1. TlVO3 [Pbcm, no. 57]: hybrid DFT (HSE06) theoretical band gap 3.9 eV
2. Hg3Bi4Sb2 [P-1, no. 2]: r2SCAN+rVV10 density 10.11 g/cm³, energy above competing phases 56 meV/atom, cohesive energy 1.95 eV/atom, states at Fermi level 0.29 per eV per atom
3. LiMg2GaTe4 [I-42m, no. 121]: hybrid DFT (HSE06) theoretical least direct gap 2.88 eV, theoretical band gap with spin-orbit coupling 2.41 eV
4. MgTi4C2N3 [P63/mmc]: DFT (r2SCAN) density 4.68 g/cm³, energy above competing phases 76 meV/atom, states at Fermi level 0.24 per eV per atom